Computed values

compound & symmetry & case & method & remark & result \\
\hline
formation of the V(NH2)3⁺/NH2⁻ ion pair in electron collisions with free V(NH2)4 molecules & - & - & ωB97M-V//ωB97X-D3(BJ) & not checked against measurements & 0 K thermochemical threshold energy 9.53 eV \\
Al3Zr & I4/mmm & off-center F on Al's site, the 4c Al site, D023 structure & RPBE & not checked against measurements & formation energy relative to the most stable F site in the extreme Al-rich limit, where a native defect has zero formation energy 2.32 eV; formation energy relative to the most stable F site in the extreme Zr-rich limit, where a native defect has zero formation energy 0.20 eV; formation energy relative to the most stable F site, at the midpoint of the chemical potential range 0.69 eV \\
formation of CH3COOH and Si(OH)(NH2)3 from CH3C(O)OOH and SiH(NH2)3 in aqueous solution & - & undissociated solutes at 1 mol L⁻¹ in pure water, no explicit solvent molecules & PBE0-D3(BJ)/SMD//B3LYP-D4 & checked against only a few measurements & free-energy change ΔG from reactants to products at 25 °C -440.7 kJ mol⁻¹ \\
amorphous phase of In-Ga-Zn-O with 1:3:6 cation stoichiometry & - & Zn atom (bonded to 4 O; 3.61 Å from the defect) at an O vacancy (charge 0; the missing O was bonded to 1 Ga and 3 Zn; nearest metals Zn at 1.5 Å, Zn at 1.6 Å, Zn at 1.9 Å, Ga at 2.6 Å and Zn at 3.1 Å) & HSE06 on r²SCAN geometries & such values missed their lab check; a learned potential made the glass; includes a lasting rearrangement of the glass & ⁶⁷Zn NQCC (C_Q) 29.2 MHz \\